Computed values

formula; system; method; remark; result
gas-phase dissociation GaMe2(NH2) → GaMe2 + NH2; -; CCSD(T)//ωB97X-D3(BJ); not checked against measurements; bond dissociation energy (BDE) at 0 K 4.06 eV
an isolated pair of neutral H and Lu atoms; lowest electronic state found, head-on collision, by centre-of-mass energy; scalar-relativistic ωB97M-V; not checked against measurements; "r_min at 1 eV 1.248 Å; r_min at 3 eV 1.160 Å; r_min at 10 eV 0.977 Å; r_min at 30 eV 0.760 Å; r_min at 100 eV 0.537 Å; r_min at 300 eV 0.3634 Å"